Relaxed structures from a DFT study of one Nb atom on free-standing monolayer h-BN with a 21.8° tilt boundary of pentagons and heptagons, with N-N bonds

They can include metastable forms and reference structures, such as a clean host or a free molecule. Learned potentials proposed many of the starting structures, and made any amorphous part.

A slab (B48N48Nb, net moment 1 μB), relaxed in r2SCAN+rVV10:
97
Lattice="13.253 0 0 0 19.338 0 0 0 14" pbc="T T F"
Nb 12.428 15.78 5.046
N 2.947 0.009 6.818
N 9.566 0.009 6.827
B 10.427 18.239 6.932
N 5.18 0.723 7.006
N 11.803 0.722 6.999
B 3.808 1.116 6.951
B 10.43 1.115 6.963
B 3.808 18.24 6.954
N 5.179 18.632 7.009
N 11.803 18.634 6.98
B 1.552 0.011 7.072
B 8.172 0.007 7.091
N 0.98 1.37 7.23
B 6.196 1.69 7.243
B 12.823 1.69 7.229
N 3.315 2.404 7.182
N 9.94 2.401 7.206
N 9.932 16.948 7.152
N 3.317 16.951 7.185
B 6.195 17.662 7.236
B 12.833 17.669 7.155
N 0.985 17.986 7.221
N 7.604 17.983 7.24
N 7.606 1.368 7.255
B 1.889 2.53 7.33
N 12.33 16.27 7.326
B 1.893 16.822 7.319
B 8.51 16.821 7.318
B 8.514 2.527 7.354
N 5.702 3.066 7.44
N 12.328 3.064 7.437
B 10.897 15.916 7.366
N 5.702 16.286 7.431
B 4.289 3.412 7.468
B 10.915 3.41 7.479
B 4.29 15.94 7.464
N 1.419 3.863 7.621
N 8.045 3.861 7.639
B 0.019 15.182 7.602
N 1.425 15.487 7.608
N 8.044 15.485 7.603
B 0.007 4.138 7.684
B 6.633 4.138 7.693
N 10.43 14.612 7.749
B 6.632 15.21 7.672
N 3.808 4.727 7.796
N 10.434 4.724 7.806
B 8.995 14.416 7.838
N 3.81 14.625 7.79
B 2.372 4.928 7.865
B 8.998 4.927 7.878
N 12.79 13.86 7.945
B 2.376 14.42 7.855
N 6.164 5.479 7.985
N 12.791 5.478 7.981
B 4.759 5.79 8.043
B 11.385 5.788 8.047
B 4.759 13.56 8.034
B 11.383 13.551 8.005
N 6.164 13.87 7.969
N 1.893 6.235 8.223
N 8.519 6.234 8.231
B 0.472 12.812 8.249
N 1.893 13.113 8.208
N 8.518 13.112 8.206
B 0.472 6.532 8.268
B 7.098 6.532 8.274
N 4.295 7.127 8.345
N 10.921 7.126 8.349
N 4.295 12.223 8.337
N 10.92 12.22 8.326
B 7.097 12.816 8.257
B 2.867 7.258 8.511
B 9.494 7.257 8.516
B 5.204 8.269 8.531
B 11.831 8.268 8.53
B 5.204 11.081 8.525
B 11.831 11.079 8.52
B 2.867 12.092 8.501
B 9.493 12.091 8.496
N 6.614 7.884 8.569
N 13.241 7.884 8.565
N 6.614 11.465 8.559
N 13.24 11.464 8.556
N 4.655 9.675 8.663
N 11.281 9.674 8.661
B 0.984 8.845 8.889
B 7.61 8.846 8.891
B 3.214 9.675 8.891
B 9.841 9.676 8.891
B 0.984 10.504 8.885
B 7.61 10.505 8.886
N 2.382 10.852 8.945
N 9.009 10.852 8.945
N 2.382 8.499 8.951
N 9.009 8.5 8.954

A slab (B48N48Nb, net moment 1 μB), relaxed in r2SCAN+rVV10:
97
Lattice="13.253 0 0 0 19.338 0 0 0 14" pbc="T T F"
Nb 12.058 1.27 4.83
N 11.822 0.704 7.026
B 10.415 1.115 6.974
N 2.942 19.327 7.035
N 9.557 19.326 6.969
N 5.176 0.703 7.231
B 3.804 1.094 7.185
B 3.804 18.219 7.157
B 10.419 18.234 7.2
N 5.177 18.612 7.212
N 11.797 18.614 7.224
N 9.936 2.391 7.326
B 1.548 19.326 7.295
B 8.171 19.333 7.285
N 7.605 1.354 7.436
B 12.834 1.696 7.373
N 3.312 2.379 7.436
N 3.312 16.93 7.391
N 0.977 17.967 7.45
N 0.98 1.347 7.473
B 6.194 1.672 7.453
B 8.514 2.513 7.522
B 1.887 16.806 7.549
N 9.936 16.961 7.514
B 12.823 17.65 7.467
B 6.194 17.65 7.47
N 7.602 17.977 7.498
B 1.889 2.508 7.58
N 12.323 3.051 7.64
B 8.509 16.823 7.629
N 5.699 3.045 7.664
B 4.287 3.389 7.708
B 10.908 3.393 7.653
B 4.287 15.925 7.688
N 5.699 16.274 7.67
N 12.325 16.285 7.713
N 8.045 3.84 7.842
B 10.911 15.946 7.772
N 1.415 3.84 7.863
B 0.004 4.12 7.91
B 6.632 4.117 7.91
B 0.004 15.207 7.941
B 6.629 15.204 7.937
N 1.416 15.477 7.855
N 8.041 15.488 7.907
N 3.805 4.704 8.035
N 10.431 4.7 8.015
N 3.805 14.612 8.02
B 2.369 4.906 8.103
B 8.996 4.906 8.084
B 2.369 14.41 8.093
B 8.995 14.422 8.148
N 10.431 14.628 8.088
N 6.162 5.457 8.207
N 12.788 5.458 8.208
N 6.161 13.862 8.221
N 12.788 13.867 8.236
B 4.757 5.768 8.272
B 11.382 5.766 8.265
B 4.756 13.549 8.27
B 11.382 13.558 8.308
N 8.517 6.214 8.442
N 1.89 13.103 8.45
N 1.89 6.215 8.452
B 0.468 6.513 8.494
B 7.096 6.512 8.488
B 0.469 12.807 8.503
B 7.095 12.807 8.51
N 8.516 13.109 8.48
N 4.293 7.107 8.569
N 10.919 7.106 8.563
N 4.292 12.209 8.566
N 10.919 12.215 8.591
B 2.865 7.239 8.733
B 9.491 7.238 8.725
B 5.202 8.251 8.748
B 11.828 8.25 8.749
B 2.864 12.078 8.73
N 6.612 7.865 8.779
N 13.237 7.866 8.785
B 5.202 11.066 8.751
B 11.828 11.068 8.759
N 6.611 11.453 8.792
N 13.238 11.453 8.789
B 9.491 12.082 8.753
N 4.653 9.658 8.881
N 11.279 9.659 8.883
B 0.981 8.829 9.103
B 7.608 8.828 9.098
B 3.212 9.659 9.106
B 9.838 9.658 9.107
B 0.981 10.489 9.103
B 7.607 10.488 9.106
N 2.38 8.483 9.163
N 9.006 8.482 9.157
N 2.38 10.834 9.163
N 9.006 10.833 9.17

A slab (B48N48Nb, net moment 3 μB), relaxed in r2SCAN+rVV10:
97
Lattice="13.253 0 0 0 19.338 0 0 0 14" pbc="T T F"
N 2.389 8.454 5.029
N 8.972 8.472 5.011
B 0.988 8.813 5.033
B 1.001 10.47 5.01
N 2.406 10.816 4.964
B 7.577 8.816 5.118
B 3.224 9.633 5.076
B 9.817 9.646 5.081
N 8.997 10.829 5.071
B 7.601 10.481 5.15
N 11.263 9.646 5.279
B 9.449 7.216 5.42
N 13.226 7.876 5.381
B 11.808 8.243 5.4
N 4.654 9.642 5.362
B 11.83 11.044 5.435
N 13.249 11.415 5.371
B 2.895 12.042 5.449
N 6.585 7.846 5.456
B 5.184 8.232 5.534
B 5.216 11.049 5.497
N 6.624 11.447 5.494
B 9.496 12.065 5.525
N 10.883 7.101 5.579
B 2.852 7.24 5.576
N 8.467 6.189 5.716
B 7.049 6.487 5.749
N 4.317 12.195 5.655
N 10.925 12.185 5.681
B 0.492 12.739 5.747
B 0.452 6.561 5.798
N 4.27 7.103 5.792
B 7.119 12.802 5.788
N 1.919 13.039 5.781
N 8.538 13.099 5.838
N 1.871 6.249 5.929
B 11.336 5.794 5.986
B 4.798 13.529 5.994
B 8.93 4.895 6.13
N 6.122 5.445 6.139
B 11.393 13.501 6.067
N 12.81 13.756 6.141
N 6.201 13.868 6.075
N 12.752 5.556 6.153
B 4.72 5.769 6.167
B 2.418 14.3 6.245
B 9.02 14.398 6.248
N 10.362 4.738 6.254
N 3.849 14.572 6.283
N 7.991 3.819 6.44
N 10.45 14.573 6.378
B 6.682 15.214 6.403
B 6.575 4.102 6.468
B 2.336 5.004 6.5
N 8.098 15.492 6.507
N 3.767 4.742 6.57
B 0.04 15.025 6.606
B 4.343 15.887 6.648
N 1.462 15.278 6.668
N 5.747 16.286 6.659
B 13.214 4.351 6.777
B 8.478 2.518 6.867
N 5.644 3.049 6.859
B 10.812 3.534 6.877
B 10.925 15.846 6.865
B 8.58 16.821 6.895
B 6.226 17.678 6.927
N 7.594 1.337 7.036
B 6.151 1.664 7.044
B 4.218 3.415 6.972
N 1.367 4.056 6.991
N 12.354 16.036 7.015
N 3.357 16.846 7.029
N 7.664 17.986 7.013
B 1.957 16.547 7.075
N 5.147 18.621 7.13
B 8.268 0.001 7.243
N 9.884 2.456 7.166
N 12.212 3.426 7.196
N 10.007 16.94 7.158
B 3.789 18.176 7.23
N 5.088 0.717 7.259
B 3.687 1.098 7.474
N 3.225 2.455 7.465
N 1.031 17.552 7.512
N 2.869 19.242 7.515
B 1.788 2.811 7.635
B 12.844 17.267 7.559
N 9.678 0.023 7.673
B 10.544 18.183 7.689
B 1.502 18.893 7.739
B 10.397 1.282 7.813
B 12.639 2.377 8.032
N 11.945 18.236 8.104
N 0.766 2.063 8.36
N 11.651 1.422 8.483
Nb 13.139 0.286 9.036

A slab (B48N48Nb, net moment 1 μB), relaxed in r2SCAN+rVV10:
97
Lattice="13.253 0 0 0 19.338 0 0 0 14" pbc="T T F"
N 2.921 19.327 5.612
N 9.54 19.328 5.626
B 3.783 18.219 5.748
N 5.154 0.704 5.807
N 11.778 0.702 5.783
B 3.783 1.096 5.755
B 10.402 1.096 5.751
B 10.403 18.22 5.757
N 5.155 18.612 5.803
N 11.777 18.611 5.795
B 1.536 19.305 5.924
B 8.147 19.327 5.899
B 6.171 1.673 6.049
N 3.294 2.388 5.993
N 9.914 2.384 6.002
N 3.289 16.93 5.984
N 9.913 16.933 5.998
B 6.17 17.645 6.046
B 12.793 17.639 6.029
N 0.951 17.951 6.029
N 0.952 1.346 6.089
N 7.58 1.351 6.06
B 12.777 1.67 6.079
B 1.864 16.795 6.13
N 7.58 17.967 6.059
B 1.877 2.522 6.186
B 8.489 2.51 6.157
N 5.676 16.269 6.244
N 12.3 16.265 6.233
B 8.488 16.807 6.153
N 5.678 3.049 6.25
N 12.298 3.052 6.252
B 4.267 3.396 6.282
B 10.886 3.396 6.285
B 4.263 15.922 6.272
B 10.888 15.922 6.274
N 8.02 3.844 6.448
N 1.392 3.854 6.437
N 1.392 15.465 6.419
N 8.019 15.473 6.44
B 6.608 4.121 6.505
B 13.232 4.127 6.499
B 6.607 15.196 6.497
B 13.232 15.192 6.482
N 3.783 4.71 6.613
N 10.407 4.71 6.613
N 3.782 14.607 6.6
N 10.407 14.608 6.604
B 2.348 4.918 6.681
B 8.971 4.911 6.687
B 2.346 14.402 6.667
B 8.972 14.407 6.679
N 6.139 5.462 6.799
N 12.764 5.465 6.79
B 4.732 13.545 6.85
B 11.358 13.544 6.848
N 6.138 13.856 6.791
N 12.764 13.853 6.782
B 4.733 5.773 6.86
B 11.358 5.774 6.857
N 1.867 6.223 7.035
N 8.493 6.218 7.043
N 1.867 13.097 7.027
N 8.493 13.099 7.035
B 0.446 6.519 7.08
B 7.072 6.516 7.088
B 0.445 12.8 7.073
B 7.072 12.802 7.08
N 4.269 7.111 7.162
N 10.895 7.111 7.16
N 4.269 12.207 7.154
N 10.895 12.207 7.154
B 2.842 7.244 7.327
B 9.467 7.242 7.328
B 5.179 8.254 7.348
B 11.804 8.254 7.345
B 5.178 11.066 7.344
B 11.804 11.065 7.341
B 2.841 12.076 7.32
B 9.467 12.077 7.322
N 6.588 7.868 7.383
N 13.214 7.87 7.379
N 13.214 11.45 7.375
N 6.588 11.451 7.378
N 4.629 9.66 7.481
N 11.255 9.659 7.478
B 0.958 8.831 7.706
B 7.584 8.83 7.706
B 3.188 9.66 7.71
B 9.814 9.66 7.708
B 0.958 10.49 7.703
B 7.584 10.489 7.704
N 2.357 8.484 7.769
N 8.983 8.484 7.768
N 2.356 10.836 7.765
N 8.983 10.836 7.764
Nb 1.035 1.017 8.388

A slab (B48N48Nb, net moment 1 μB), relaxed in r2SCAN+rVV10:
97
Lattice="13.253 0 0 0 19.338 0 0 0 14" pbc="T T F"
N 2.929 19.331 5.611
B 3.791 1.103 5.72
B 10.414 18.213 5.731
N 9.554 19.328 5.658
N 5.164 0.71 5.775
B 3.791 18.226 5.76
N 5.163 18.619 5.802
N 11.791 18.601 5.825
B 10.397 1.08 5.932
N 3.302 2.397 5.935
N 9.925 16.915 5.893
B 1.537 19.331 5.883
B 8.153 19.326 5.89
N 0.975 1.358 6.021
B 6.178 1.678 6.026
N 3.3 16.939 6.004
B 6.18 17.645 6.016
N 7.591 17.961 6.002
N 11.781 0.676 6.052
N 7.586 1.349 6.065
N 9.92 2.377 6.105
B 1.879 2.524 6.101
B 8.499 16.797 6.073
B 12.817 17.631 6.051
N 0.967 17.969 6.057
B 12.828 1.677 6.163
B 8.491 2.51 6.192
N 5.686 3.056 6.214
B 4.275 3.405 6.23
B 10.902 15.911 6.202
N 5.687 16.271 6.219
N 12.317 16.257 6.195
B 1.877 16.809 6.151
N 12.313 3.055 6.289
B 10.899 3.396 6.345
B 4.275 15.927 6.27
N 1.406 3.854 6.405
N 8.026 3.85 6.443
N 1.405 15.474 6.426
N 8.031 15.466 6.371
B 6.615 4.13 6.477
B 13.249 4.133 6.496
N 10.421 14.601 6.537
B 6.619 15.195 6.454
B 13.248 15.188 6.462
N 3.793 4.72 6.563
N 10.418 4.716 6.623
B 2.358 4.922 6.642
B 8.985 14.4 6.615
N 3.794 14.612 6.595
B 8.981 4.916 6.686
B 2.359 14.409 6.667
N 6.148 5.471 6.765
N 12.777 5.472 6.781
B 4.743 5.782 6.819
B 4.745 13.548 6.833
B 11.372 13.541 6.805
N 6.15 13.857 6.757
N 12.778 13.85 6.752
B 11.371 5.781 6.853
N 1.879 6.227 7.006
N 8.503 6.226 7.028
B 7.085 12.803 7.042
N 1.879 13.101 7.019
N 8.506 13.098 6.987
B 0.459 6.526 7.061
B 7.082 6.523 7.064
N 4.28 7.119 7.127
N 10.906 7.118 7.149
N 4.281 12.211 7.139
N 10.907 12.207 7.12
B 0.459 12.801 7.058
B 2.853 7.249 7.298
B 9.478 7.248 7.316
B 5.19 8.259 7.321
B 11.817 8.26 7.331
B 5.191 11.069 7.321
B 11.817 11.068 7.321
N 6.601 11.454 7.349
B 2.854 12.08 7.31
B 9.48 12.078 7.286
N 6.599 7.875 7.36
N 13.227 7.876 7.362
N 13.227 11.452 7.362
N 4.641 9.665 7.458
N 11.267 9.664 7.462
N 2.37 8.488 7.748
B 0.971 8.835 7.69
B 7.595 8.835 7.688
B 3.201 9.664 7.692
B 9.826 9.665 7.691
B 0.971 10.493 7.693
B 7.596 10.495 7.68
N 8.995 10.842 7.74
N 8.994 8.49 7.754
N 2.37 10.84 7.754
Nb 11.745 0.757 8.389

A slab (B48N48Nb, net moment 1 μB), relaxed in r2SCAN+rVV10:
97
Lattice="13.253 0 0 0 19.338 0 0 0 14" pbc="T T F"
B 12.781 1.859 5.919
N 12.332 3.242 5.853
B 10.895 3.472 6.026
N 11.883 0.821 6.111
N 9.945 2.375 6.056
B 3.791 1.085 6.225
N 3.311 2.399 6.222
B 0.008 4.272 6.201
N 5.167 0.699 6.333
B 10.511 1.09 6.349
N 0.936 1.434 6.281
B 8.535 2.524 6.304
B 1.893 2.582 6.256
N 1.417 3.937 6.3
N 10.42 4.798 6.341
N 2.908 19.319 6.261
B 6.216 1.666 6.395
N 5.71 3.058 6.402
B 4.303 3.421 6.382
N 8.049 3.882 6.418
B 1.493 19.329 6.435
N 7.637 1.356 6.463
B 6.642 4.15 6.534
B 8.994 4.971 6.549
N 12.79 5.589 6.537
B 3.786 18.23 6.467
N 5.167 18.618 6.469
N 3.814 4.758 6.576
B 2.38 4.986 6.578
B 11.373 5.855 6.636
N 3.284 16.955 6.719
B 6.209 17.681 6.747
B 8.258 0.031 6.759
N 6.166 5.496 6.79
B 1.849 16.816 6.816
N 0.902 17.98 6.775
B 4.764 5.811 6.854
N 1.893 6.284 6.939
B 4.279 15.943 6.934
N 5.697 16.298 6.919
N 7.626 18.017 6.865
N 9.686 0.081 6.976
N 8.516 6.261 6.966
B 0.47 6.586 6.977
N 1.402 15.459 7.019
N 12.307 16.215 7.013
B 8.524 16.856 7.037
B 7.099 6.542 7.091
N 10.912 7.147 7.096
B 13.247 15.146 7.05
B 6.628 15.209 7.103
N 8.04 15.489 7.089
B 10.893 15.93 7.142
N 4.295 7.132 7.208
N 12.78 13.794 7.215
B 2.365 14.393 7.208
B 8.981 14.396 7.249
N 3.801 14.608 7.173
N 10.413 14.585 7.184
N 9.943 17.006 7.202
B 12.774 17.571 7.22
B 9.491 7.255 7.323
B 11.37 13.506 7.295
N 6.157 13.85 7.312
B 2.866 7.258 7.362
N 13.236 7.883 7.435
B 11.823 8.255 7.419
B 4.753 13.535 7.358
B 10.491 18.299 7.397
N 6.613 7.863 7.495
B 5.203 8.249 7.497
N 10.906 12.161 7.53
B 0.467 12.749 7.485
B 7.086 12.777 7.543
N 1.886 13.065 7.482
N 8.504 13.067 7.502
N 4.288 12.184 7.589
N 11.27 9.625 7.703
B 5.198 11.036 7.712
B 11.823 11.022 7.658
N 13.234 11.396 7.734
B 2.861 12.039 7.749
B 9.482 12.032 7.728
N 4.647 9.63 7.754
N 6.607 11.412 7.776
N 2.376 8.436 7.944
N 9.01 8.431 7.925
B 0.977 8.787 7.902
B 7.611 8.784 7.911
N 11.848 18.421 7.91
Nb 12.787 0.83 8.045
B 3.208 9.613 7.994
B 9.835 9.609 7.961
B 0.978 10.433 8.045
B 7.605 10.436 8.05
N 2.376 10.781 8.147
N 9.005 10.776 8.132

A slab (B48N48Nb, net moment 3 μB), relaxed in r2SCAN+rVV10:
97
Lattice="13.253 0 0 0 19.338 0 0 0 14" pbc="T T F"
N 8.975 8.472 5.045
B 1.002 10.47 5.012
N 2.408 10.813 4.96
N 2.389 8.454 5.074
B 0.99 8.813 5.071
B 7.579 8.817 5.146
B 3.225 9.633 5.097
B 9.818 9.648 5.099
N 8.998 10.83 5.073
B 7.602 10.482 5.158
N 11.265 9.65 5.298
N 13.228 7.884 5.437
B 11.809 8.25 5.445
N 4.656 9.646 5.381
B 11.832 11.05 5.429
N 13.25 11.422 5.352
B 2.897 12.049 5.421
B 9.452 7.223 5.473
N 6.586 7.851 5.495
B 5.218 11.055 5.496
N 6.625 11.452 5.492
B 9.497 12.071 5.513
N 10.885 7.112 5.64
B 2.853 7.248 5.636
B 5.185 8.238 5.571
N 4.319 12.204 5.632
N 10.927 12.194 5.662
B 0.493 12.752 5.702
N 1.921 13.053 5.729
N 8.469 6.199 5.777
B 7.052 6.496 5.802
N 4.272 7.112 5.846
B 7.12 12.81 5.773
N 8.539 13.107 5.819
B 0.454 6.574 5.874
N 1.872 6.262 6.004
B 4.799 13.541 5.958
B 11.394 13.514 6.028
N 6.202 13.878 6.049
B 11.338 5.811 6.067
N 12.811 13.774 6.084
B 8.934 4.909 6.2
N 6.125 5.456 6.196
N 12.754 5.575 6.243
B 4.722 5.78 6.226
B 2.42 14.319 6.178
B 9.021 14.408 6.221
N 3.851 14.59 6.225
N 10.364 4.755 6.338
N 10.451 14.587 6.34
B 6.684 15.226 6.375
N 7.995 3.832 6.504
B 6.578 4.113 6.526
B 0.041 15.046 6.536
N 8.099 15.503 6.484
N 3.77 4.754 6.635
B 2.338 5.018 6.575
N 1.463 15.302 6.587
B 4.344 15.904 6.594
N 5.749 16.3 6.625
B 10.927 15.86 6.821
B 8.482 2.529 6.923
N 5.647 3.06 6.911
B 13.215 4.37 6.867
B 8.582 16.83 6.877
B 6.229 17.689 6.911
B 4.221 3.425 7.029
B 10.813 3.551 6.961
N 12.357 16.054 6.954
B 1.957 16.567 7.004
N 3.357 16.865 6.966
N 7.667 17.994 7.008
N 7.598 1.345 7.071
B 6.155 1.673 7.08
N 1.37 4.071 7.07
N 10.01 16.949 7.131
N 5.15 18.631 7.119
N 9.886 2.467 7.232
B 3.79 18.188 7.198
B 8.272 0.007 7.258
N 5.092 0.724 7.278
N 12.212 3.446 7.288
B 3.691 1.104 7.494
N 3.228 2.461 7.513
B 12.847 17.278 7.51
N 1.032 17.567 7.455
N 2.871 19.249 7.502
N 9.682 0.025 7.688
B 1.792 2.815 7.694
B 10.549 18.186 7.677
B 1.503 18.901 7.714
B 10.4 1.282 7.856
B 12.642 2.378 8.098
N 11.952 18.234 8.081
N 0.772 2.057 8.41
N 11.656 1.41 8.528
Nb 13.15 0.262 9.04

A slab (B48N48Nb, net moment 3 μB), relaxed in r2SCAN+rVV10:
97
Lattice="13.253 0 0 0 19.338 0 0 0 14" pbc="T T F"
Nb 0.897 1.396 4.938
N 2.937 19.328 6.882
N 9.548 19.328 6.947
B 3.796 1.098 7.043
B 3.795 18.22 7.031
N 5.165 0.704 7.123
N 11.781 0.701 7.116
B 10.408 1.097 7.071
B 10.411 18.221 7.069
N 5.165 18.614 7.114
N 11.785 18.613 7.111
B 1.524 19.307 7.063
B 8.155 19.329 7.211
N 0.962 1.366 7.252
B 12.789 1.693 7.277
N 3.307 2.392 7.271
N 9.921 2.387 7.303
N 3.299 16.929 7.256
N 9.921 16.933 7.299
B 6.179 17.645 7.35
B 12.805 17.638 7.313
N 0.961 17.953 7.295
N 7.589 1.352 7.369
B 6.18 1.674 7.357
B 1.883 2.543 7.363
B 1.872 16.799 7.403
N 7.588 17.967 7.367
B 8.497 2.513 7.459
N 5.687 3.051 7.55
N 12.306 3.062 7.522
N 5.684 16.269 7.538
N 12.309 16.265 7.519
B 8.497 16.807 7.454
B 4.277 3.4 7.564
B 10.894 3.402 7.571
B 4.272 15.922 7.554
B 10.897 15.921 7.566
N 8.028 3.847 7.745
N 1.402 3.861 7.687
N 1.402 15.468 7.702
N 8.027 15.473 7.736
B 6.617 4.124 7.8
B 13.241 4.135 7.761
B 6.615 15.196 7.79
B 13.243 15.192 7.765
N 3.792 4.716 7.884
N 10.416 4.715 7.902
B 2.357 4.923 7.947
N 3.791 14.608 7.885
N 10.416 14.607 7.895
B 8.98 4.915 7.98
B 2.355 14.404 7.952
B 8.981 14.407 7.972
N 6.147 5.466 8.089
N 12.774 5.47 8.069
B 4.742 5.778 8.141
B 11.367 5.778 8.142
B 4.741 13.546 8.138
B 11.368 13.544 8.137
N 6.147 13.856 8.081
N 12.774 13.854 8.067
N 1.876 6.226 8.314
N 8.502 6.222 8.335
N 1.876 13.099 8.315
N 8.502 13.1 8.327
B 0.455 6.523 8.361
B 7.081 6.52 8.379
N 4.278 7.115 8.445
N 10.904 7.114 8.45
N 4.277 12.209 8.444
N 10.904 12.208 8.445
B 0.454 12.801 8.36
B 7.08 12.803 8.372
B 2.85 7.246 8.61
B 9.476 7.245 8.621
B 5.187 8.256 8.636
B 11.814 8.257 8.634
B 5.187 11.067 8.634
B 11.814 11.067 8.632
B 2.85 12.078 8.609
B 9.476 12.078 8.615
N 6.597 7.871 8.675
N 13.224 7.872 8.665
N 6.597 11.452 8.671
N 13.223 11.451 8.664
N 4.638 9.662 8.771
N 11.264 9.661 8.77
B 0.967 8.832 8.994
B 7.593 8.832 9
B 3.197 9.662 9
B 9.824 9.662 9.002
B 0.967 10.491 8.994
B 7.593 10.491 8.998
N 2.365 8.486 9.056
N 8.992 8.486 9.062
N 2.365 10.838 9.056
N 8.992 10.838 9.059

A slab (B48N48Nb, net moment 3 μB), relaxed in r2SCAN+rVV10:
97
Lattice="13.253 0 0 0 19.338 0 0 0 14" pbc="T T F"
N 2.929 0.001 5.611
N 9.548 0.001 5.624
B 3.791 18.23 5.742
N 5.163 0.715 5.809
N 11.786 0.713 5.784
B 3.791 1.107 5.759
B 10.411 1.108 5.753
B 10.412 18.231 5.752
N 5.163 18.623 5.798
N 11.786 18.623 5.791
B 8.156 0 5.896
B 1.544 19.315 5.922
N 3.302 2.397 6.002
N 9.922 2.394 6.007
N 3.297 16.94 5.972
N 9.921 16.943 5.988
B 12.801 17.649 6.021
B 6.179 17.655 6.037
N 0.959 17.961 6.022
N 0.96 1.356 6.093
N 7.588 1.361 6.062
B 6.179 1.683 6.053
B 12.785 1.68 6.083
B 1.872 16.805 6.119
B 8.496 16.817 6.142
N 7.588 17.977 6.052
B 1.886 2.532 6.194
B 8.497 2.52 6.162
N 5.684 16.279 6.231
N 12.308 16.275 6.221
N 5.686 3.058 6.258
N 12.307 3.062 6.259
B 4.276 3.406 6.291
B 10.894 3.405 6.292
B 4.272 15.932 6.258
B 10.896 15.932 6.261
N 1.401 3.864 6.446
N 1.401 15.474 6.404
N 8.027 15.483 6.427
N 8.028 3.854 6.455
B 6.617 4.131 6.513
B 13.24 4.136 6.508
B 6.615 15.206 6.483
B 13.241 15.202 6.469
N 3.791 4.719 6.623
N 10.415 4.719 6.621
N 3.79 14.616 6.584
N 10.416 14.617 6.59
B 2.356 4.927 6.691
B 8.98 4.921 6.695
B 2.354 14.411 6.652
B 8.98 14.416 6.665
N 6.147 5.471 6.808
N 12.772 5.475 6.798
B 4.741 13.554 6.835
B 11.367 13.554 6.835
N 6.146 13.865 6.776
N 12.772 13.863 6.768
B 4.742 5.783 6.869
B 11.366 5.784 6.864
N 1.875 6.233 7.044
N 8.501 6.228 7.05
N 1.875 13.106 7.013
N 8.501 13.109 7.021
B 0.454 6.529 7.087
B 7.08 6.526 7.094
N 4.277 12.217 7.142
N 10.903 12.217 7.143
B 0.454 12.81 7.06
B 7.08 12.812 7.067
N 4.277 7.121 7.168
N 10.903 7.121 7.165
B 2.85 7.254 7.333
B 9.475 7.252 7.333
B 5.187 8.264 7.349
B 11.813 8.265 7.346
B 5.187 11.076 7.335
B 11.813 11.076 7.333
B 2.849 12.086 7.308
B 9.475 12.087 7.311
N 6.596 7.879 7.386
N 13.223 7.88 7.383
N 6.596 11.461 7.369
N 13.223 11.46 7.365
N 4.638 9.671 7.477
N 11.264 9.671 7.475
B 0.966 8.842 7.706
B 7.593 8.842 7.706
B 3.197 9.672 7.707
B 9.823 9.671 7.705
B 0.966 10.502 7.697
B 7.593 10.501 7.697
N 2.365 8.496 7.77
N 8.991 8.495 7.769
N 2.365 10.848 7.757
N 8.991 10.847 7.756
Nb 1.042 1.018 8.389

A slab (B48N48Nb, net moment 3 μB), relaxed in r2SCAN+rVV10:
97
Lattice="13.253 0 0 0 19.338 0 0 0 14" pbc="T T F"
Nb 0.896 17.903 4.938
N 2.925 19.32 6.883
N 9.536 19.32 6.941
B 3.783 1.091 7.029
B 3.784 18.213 7.045
B 1.512 0.004 7.064
N 5.153 0.697 7.111
N 11.773 0.698 7.104
B 10.399 1.09 7.061
B 10.396 18.214 7.07
N 5.153 18.607 7.124
N 11.769 18.61 7.112
N 3.287 2.382 7.249
B 8.143 19.321 7.206
N 0.949 1.359 7.29
B 6.168 1.666 7.343
B 12.793 1.673 7.306
N 9.909 2.379 7.288
N 3.295 16.92 7.274
N 9.909 16.925 7.306
B 12.777 17.618 7.277
N 0.95 17.945 7.253
N 7.576 1.344 7.359
B 1.86 2.513 7.395
B 8.485 2.504 7.444
B 1.87 16.769 7.364
B 6.168 17.637 7.358
N 7.577 17.959 7.368
N 5.672 3.043 7.529
N 12.297 3.047 7.51
B 4.26 3.389 7.546
N 12.294 16.25 7.524
B 8.485 16.799 7.461
B 10.885 3.39 7.555
B 4.265 15.911 7.567
B 10.882 15.91 7.574
N 5.676 16.261 7.552
N 1.39 3.844 7.692
N 8.015 3.839 7.726
N 1.39 15.45 7.689
N 8.016 15.465 7.748
B 6.603 4.115 7.78
B 13.231 4.12 7.755
B 6.605 15.187 7.802
B 13.229 15.177 7.764
N 3.779 4.704 7.875
N 10.404 4.704 7.884
B 2.343 4.908 7.942
B 2.345 14.389 7.949
N 3.78 14.595 7.886
N 10.404 14.597 7.906
B 8.969 4.905 7.961
B 8.968 14.397 7.984
N 6.135 5.456 8.072
N 12.761 5.458 8.057
B 4.729 5.766 8.129
B 11.356 5.768 8.127
B 4.73 13.534 8.142
B 11.355 13.533 8.144
N 6.136 13.846 8.091
N 12.761 13.842 8.072
N 1.863 6.213 8.304
N 8.49 6.212 8.317
N 1.864 13.086 8.316
N 8.49 13.09 8.338
B 0.443 6.511 8.351
B 7.069 6.509 8.363
N 4.265 7.103 8.436
N 10.892 7.104 8.436
N 4.266 12.196 8.445
B 0.443 12.788 8.362
B 7.069 12.792 8.381
N 10.892 12.197 8.451
B 2.838 7.233 8.601
B 9.464 7.233 8.606
B 5.175 8.244 8.628
B 11.802 8.245 8.625
B 5.176 11.055 8.635
B 11.802 11.055 8.633
B 2.838 12.065 8.611
B 9.464 12.067 8.622
N 6.585 7.859 8.664
N 13.211 7.86 8.657
N 6.585 11.44 8.675
N 13.212 11.439 8.665
N 4.626 9.649 8.767
N 11.252 9.649 8.766
N 2.353 8.472 9.049
B 0.955 8.819 8.988
B 7.581 8.819 8.993
B 3.185 9.649 8.996
B 9.812 9.649 8.998
B 0.955 10.478 8.992
B 7.581 10.479 8.999
N 8.98 8.473 9.052
N 2.354 10.825 9.056
N 8.98 10.825 9.062
